Computed values

Compound & Space group & Case & Functional & Remark & Result \\
\hline
InGaZnO4 & P2/m & Se on O's site, Ga and Zn ordered in rows, charge +4, on the O site with 1 Ga at 1.94 Å and 3 In at 2.21 to 2.23 Å & DFT-r2SCAN & such values missed their lab check & initial-state O 1s binding-energy shift from the perfect crystal (one atom 2.1 Å from the defect's centre) 3.11 eV; initial-state O 1s binding-energy shift from the perfect crystal (one atom 2.5 Å from the defect's centre, the lower in value of 2 sorts there) 1.81 eV; initial-state O 1s binding-energy shift from the perfect crystal (one atom 2.5 Å from the defect's centre, the higher in value of 2 sorts there) 2.90 eV; initial-state O 1s binding-energy shift from the perfect crystal (one atom 2.8 Å from the defect's centre) 1.36 eV; initial-state O 1s binding-energy shift from the perfect crystal (one atom 3.1 Å from the defect's centre, the 3rd highest in value of 3 sorts there) 0.92 eV; initial-state O 1s binding-energy shift from the perfect crystal (one atom 3.1 Å from the defect's centre, the 2nd highest in value of 3 sorts there) 1.07 eV \\
an isolated pair of neutral P and Tl atoms & - & lowest electronic state found, spin-unrestricted & scalar-relativistic r2SCAN & spin-contaminated, so the true ground state's may differ & net number of unpaired spins (0.6 Å apart) 0.00; net number of unpaired spins (0.7 Å apart) 0.00 \\
interstitial Cu at the Σ7 (321)[-111] symmetric tilt grain boundary in diamond-cubic Si & - & most stable interstitial site, charge +1, one solute atom per 1.66 nm² & DFT-r2SCAN & not checked against measurements; no finite-size charge correction & segregation energy from an interstitial site in bulk Si (negative if bound) -0.48 eV \\
Al$_2$O$_3$ with an amorphous structure & - & reaction Al-O + NH3 → Al-NH2 + H-O of one molecule with one Al-O bond, for one representative 1.77 Å Al–O bond, attacked Al coordinated by 4 O, leaving O by 3 Al, at 115° and 118° to the breaking bond & transition-state theory on r2SCAN+rVV10 & not checked against measurements; a learned potential made the glass; other bonds change too; the search is unsure in glasses with a metal; includes the molecule's move from another atom, where it may react more easily; rough, as the saddle's unstable mode wasn't resolved; the attacked bond doesn't fully break; a higher saddle may lie on the way; no tunnelling or back reaction & log10 of the rate constant in s⁻¹ (once the molecule is beside the bond, 400 °C) 2.7; log10 of the rate constant in s⁻¹ (once the molecule is beside the bond, 900 °C) 7.0 \\
elementary step *Mo(acac)2 → *Mo(acac) + *acac on the Mo(321) facet & - & acac: acetylacetonate & harmonic transition-state theory on r2SCAN+rVV10//rev-vdW-DF2 & the same calculation in rev-vdW-DF2 missed its lab check on barriers; an earlier saddle may be higher & log10 of the forward rate constant in s⁻¹ (200 °C) 10.4; log10 of the forward rate constant in s⁻¹ (300 °C) 11.2; log10 of the forward rate constant in s⁻¹ (400 °C) 11.7; log10 of the backward rate constant in s⁻¹ (300 °C, per site at unit coverages) 2.4 \\
the reaction CH3C(CH2)O* → CH2C(CH2)O* + H* on Ru(10-15) & - & - & optB88-vdW//rev-vdW-DF2 & not checked against measurements & reaction energy (each species adsorbed separately) -0.26 eV \\
bare W(110) & - & reaction Ru(EtCp)2 → C14H17Ru* + H* (by C-H scission; Ru(EtCp)2 = bis(ethylcyclopentadienyl)ruthenium) at a full inhibitor layer of butanethiol (bound by BuSH → C4H9* + S* + ½ H2; 2.7 per nm²), 1.48 nm² cell & rev-vdW-DF2//r2SCAN+rVV10 & not checked against measurements; an unconfirmed saddle; the inhibitors move aside, over an unknown barrier & transition-state energy (relative to the separated reactants) 0.78 eV; activation barrier (from the adsorbed state) 1.60 eV; shift of the transition-state energy by the inhibitor (inhibited less uninhibited surface, each at its best site) 4.24 eV \\
the reaction N2H4* → 2 NH2* on N/Ti-terminated TiN(100) & - & - & optB88-vdW//rev-vdW-DF2 & the same calculation in rev-vdW-DF2 missed its lab check & activation barrier from the adsorbed reactant 0.35 eV; energy of the transition state relative to the gas-phase reactant -0.78 eV \\
gas-phase dissociation MoCl3(NEt2) → MoCl2(NEt2) + Cl & - & - & r2SCAN-D4//ωB97X-D3(BJ) & not checked against measurements & bond dissociation energy at 0 K 3.61 eV \\
amorphous SiO$_2$ surface bearing 4.1 OH groups per nm² & - & reaction O-H* + AlEt3 → O-AlEt2* + C2H6 (AlEt3 = triethylaluminium) at a full inhibitor layer of (dimethylamino)trimethylsilane (bound by SiMe3(NMe2) + H* → SiC3H9* + C2H7N; 2.8 per nm²), 1.45 nm² supercell, gas pressure 10 Pa & transition-state theory on optB88-vdW//r2SCAN+rVV10 & not checked against measurements; one patch of a glass that a learned potential made; the slab has a lower form; with estimated vibrations & Arrhenius activation energy of the reaction from the adsorbed state (250 °C) 1.65 eV; log10 of the rate constant of the reaction from the adsorbed state in s⁻¹ (250 °C) -6.0; log10 of the reverse rate constant in s⁻¹ (250 °C) -18.8; log10 of the reaction probability per collision (250 °C) -16.2 \\
RuCp2 adsorbed on hydroxylated anatase TiO2(001), with 4.7 terminal OH per nm² & - & undissociated, 0.78 molecules/nm² & ωB97M-V//r2SCAN+rVV10 & not checked against measurements; the real surface's reconstruction is left out & adsorption energy (negative if bound) -0.76 eV \\
a-Si$_3$N$_4$ surface bearing 4.3 NH$_2$ groups and 4.3 NH groups per nm² & - & reaction N-H* + MoO2Cl2 → N-MoO2Cl* + HCl at a full inhibitor layer of benzenethiol (bound by PhSH + NH2* → C6H5S* + NH3; 3.4 per nm²), 1.16 nm² supercell, gas pressure 10 Pa & transition-state theory on HSE06-D3(BJ)//r2SCAN+rVV10 & not checked against measurements; its edge-sharing tetrahedra may be unusually reactive; one patch of a glass that a learned potential made; the slab has a lower form; with estimated vibrations & log10 of the net rate per site in s⁻¹, ignoring competing reactions (250 °C) -6.5; log10 of the net rate per site in s⁻¹, ignoring competing reactions (400 °C) -5.2; log10 of the net rate per site in s⁻¹, ignoring competing reactions (550 °C) -4.3 \\
an isolated pair of neutral O and I atoms & - & lowest electronic state found, relative to the separate atoms & scalar-relativistic PBE0 & not checked against measurements & interaction energy (1.1 Å apart) 40.93 eV; interaction energy (1.2 Å apart) 22.61 eV; interaction energy (1.3 Å apart) 11.48 eV; interaction energy (1.4 Å apart) 4.861 eV; interaction energy (1.5 Å apart) 1.051 eV; interaction energy (1.6 Å apart) -1.037 eV \\
gaseous RhF(OH)⁺ & - & cation of: fluoro(hydroxo)rhodium & ωB97M-V//ωB97X-D3(BJ) & - & ground-state spin multiplicity 3 \\
isolated MgO(110) slab of 10 cation planes built from the B1 (Fm-3m) phase & - & +2% in-plane biaxial strain, unpassivated & LDA on r2SCAN+rVV10 geometries & not checked against measurements & surface energy (mean of both faces, relative to the equally strained crystal) 2.5 J/m2; energy relative to the bulk rock salt (Fm-3m) phase without strain 427.6 meV per cation; energy of the equally strained crystal that it was cut from relative to the bulk rock salt (Fm-3m) phase without strain 28.6 meV per cation; magnitude of the difference between its faces' vacuum levels 0.00 eV \\
O interstitial in amorphous In-Zn-O (In:Zn = 1:2) & - & mean over 3 sites with 2 In + 2 Zn around the defect's anion, Fermi level at the conduction band minimum, against ½O2 & DFT-HSE06 & a learned potential made the glass; not checked against measurements, and a related check on crystals missed & formation energy (charge -2) -0.48 eV \\
isolated neutral Co–Te atom pair & - & spin treatment: unrestricted, state: lowest found & scalar-relativistic Hartree-Fock & unlike r2SCAN's & net number of unpaired spins (0.35 Å apart) 3; net number of unpaired spins (1.2 Å apart) 1 \\
AlN & - & Ca$_\text{Al}$ defect, charge -1, defect conc. 1E20 cm-3, w/o free-carrier scattering & r2SCAN + T-matrix and Boltzmann transport & this method missed its lab check on dopants that give free carriers; the defect's scattering is probably a little low & lattice thermal conductivity at 300 K (perpendicular to c) 165 W/(m K); lattice thermal conductivity at 300 K (along c) 155 W/(m K) \\
Si-Si oxidation in Si(OH)$_3$-SiH$_3$ (Si cluster model) by aqueous H$_2$O$_2$ + HCl & - & +3 explicit H2O, [preassociated etchant] = 1 M, stepwise oxidation & PBE0-D3(BJ)/SMD//B3LYP-D4 & this method missed its lab check & Gibbs energy barrier at 25 °C (largest rise from the reactants or any minimum reached first) 74.7 kJ/mol; log10 of the Eyring rate per bond in s⁻¹ (25 °C, 1 mol/L of preassociated etchant) -0.3 \\
AlMe3 adsorbed on Ge(100)-(2×1), with one OH and one H on each dimer, and every OH on the same side of the row & - & coverage 0.78 per nm², intact & ωB97M-V//r2SCAN+rVV10 & not checked against measurements; counts from the monomer, though the vapour can be largely dimers; at best metastable, as a reacted form is lower in r2SCAN+rVV10 & adsorption energy (negative if bound) -1.55 eV \\
amorphous Ta2O5 & - & reaction Ta-O + HF → Ta-F + H-O of one molecule with one Ta-O bond, at one 1.84 Å bond picked as typical, with the attacked Ta bonded to 6 O, and the leaving O to 2 Ta at an angle of 145° to the bond, at the transition state & r2SCAN+rVV10 & a learned potential made the glass; other bonds change too; the attacked bond doesn't fully break; a higher saddle may lie on the way & Bader charge of the attacked Ta 2.95 e; Bader charge of the leaving O -1.23 e; Bader charge of the molecule's F -0.73 e; Bader charge of the transferred H 0.68 e \\
MoO(HCl)(NH)Cl$_3$ adsorbate on the mixed molybdenum/nitrogen termination of beta-Mo$_2$N(001) & - & - & rev-vdW-DF2 & some starts fell apart, so it may be short-lived & shortest bond from adsorbate Mo to surface Mo 2.46 Å; shortest bond from adsorbate Cl to surface Mo 2.52 Å; shortest bond from adsorbate N to surface Mo 2.06 Å; shortest bond from adsorbate O to surface Mo 1.99 Å; longest Mo-Cl bond length within the adsorbate 2.65 Å; Cl-H bond length within the adsorbate 1.40 Å \\
aqueous cleavage of the Ge-S bond of Ge(OH)3-SGeH3 (a cluster model of sulfur-passivated germanium) by F⁻ & - & 3 extra explicit H2O, [etchant] = 1 M, associative pathway & PBE0-D3(BJ)/SMD//B3LYP-D4 & this method missed its lab check & Gibbs energy barrier at 25 °C (largest rise from the reactants or any minimum reached first) 44.5 kJ/mol; log10 of the Eyring rate per bond in s⁻¹ (25 °C, 1 mol/L of etchant) 5.0 \\
TaNI$_2$* decomposition to TaI$_2$* + N* on the N termination of ε-TaN(10$\bar{1}$1) & - & - & r2SCAN+rVV10//rev-vdW-DF2 & the same calculation in rev-vdW-DF2 missed its lab check & activation barrier from the adsorbed reactant 1.65 eV \\
hydrolytic cleavage of Si(CH$_3$)$_3$-OSiH$_3$ (model cluster for low-k SiOCH) at its Si–O bond with the aid of H$_2$SO$_4$ in aqueous medium & - & 3 extra explicit H2O, [preassociated etchant] = 1 M, associative mechanism & r2SCAN-D4/SMD//B3LYP-D4 & this method missed its lab check; the change with temperature is unreliable & log10 of the Eyring rate per bond in s⁻¹ (80 °C, 1 mol/L of preassociated etchant) -2.7; log10 of the Eyring rate per bond in s⁻¹ (160 °C, 1 mol/L of preassociated etchant) -1.4 \\
dissociation of an isolated BH(NH$_3$) molecule into B(NH$_3$) and H⁻ upon capture of a free electron & - & - & CCSD(T)//ωB97X-D3(BJ) & not checked against measurements; a ground state's spin is unsure; spin-contaminated & thermochemical threshold energy at 0 K 2.82 eV \\
unsupported 6-cation-layer (001) slab cleaved from ferroelectric o-ZrO$_2$ (Pca21) & - & polar axis [001], (1×2) slab, 2 OH⁻/H⁺ adsorbed on the positive/negative faces and 1 Zr-site Ge per 53 Å² cell, dopants in the first cation layer of the positively polarized face & PBEsol on r2SCAN+rVV10 geometries & not checked against measurements & solution energy (taking up rutile GeO2 and giving off monoclinic ZrO2) -0.380 eV per Ge \\
isolated neutral Cu–Ta atom pair & - & spin treatment: unrestricted, state: lowest found & scalar-relativistic Hartree-Fock & unlike r2SCAN's & net number of unpaired spins (0.35 Å apart) 4; net number of unpaired spins (1.1 Å apart) 6; net number of unpaired spins (1.2 Å apart) 6; net number of unpaired spins (1.3 Å apart) 6; net number of unpaired spins (1.4 Å apart) 6 \\
solution-phase exchange [TaO(OH)$_4$(H$_2$O)]⁻ + HF ⇄ [TaF(OH)$_5$]⁻ + H$_2$O (solvent: water) & - & - & ωB97M-V/SMD//B3LYP-D4 with no outer waters & not checked against measurements, and ωB97M-V/SMD's mean absolute error on binding constants is 8.1 log units & log10 of the equilibrium constant at 25 °C 12.0; standard Gibbs energy of reaction at 25 °C -68.2 kJ/mol \\
amorphous In-Ga mixed oxide with a molar In-to-Ga ratio of 1:1 & - & Ga atom (bonded to 4 O; to 5 O without the defect; 3.56 Å from the defect) at an O vacancy holding one H (charge +1; as H on metal; the missing O was bonded to 2 In and 1 Ga; nearest metals Ga at 1.7 Å, In at 2.1 Å, In at 2.8 Å, Ga at 3.1 Å and Ga at 3.2 Å) & DFT-r2SCAN & not checked against measurements; a learned potential made the glass; without the cell's charged background, about 0.2 eV higher per unit of positive charge; with the core hole its sign may differ & initial-state Ga 1s binding-energy shift (relative to its element's mean in the defect-free film) 0.54 eV; initial-state Ga 1s binding-energy shift (relative to the same atom without the defect) 0.09 eV \\
dissociation of adsorbed CH$_2$NH into adsorbed CH$_2$N and H on the Al/Sc-terminated Al$_3$Sc(111) surface & - & - & harmonic transition-state theory on rev-vdW-DF2 & this method missed its lab check on barriers & log10 of the forward rate constant in s⁻¹ (200 °C) 0.1; log10 of the forward rate constant in s⁻¹ (300 °C) 2.4; log10 of the forward rate constant in s⁻¹ (400 °C) 4.0; log10 of the backward rate constant in s⁻¹ (300 °C, per site at unit coverages) 1.3; log10 of the reaction probability per collision from the gas (300 °C) 0.0 \\
bare Ir(111) & - & reaction F* + H* → HF (ligand's removal by adsorbed hydrogen; following HF → F* + H*), 1.02 nm² cell & r2SCAN+rVV10 & - & H-F distance at the transition state (a bond that the reaction forms) 1.31 Å; H-Ir distance at the transition state (a bond that the reaction breaks, shortest of 3) 1.78 Å; H-Ir distance at the transition state (a bond that the reaction breaks, longest of 3) 3.67 Å; F-Ir distance at the transition state (a bond that the reaction breaks) 2.12 Å; lower bound on the transition state's imaginary frequency 1040 cm-1 \\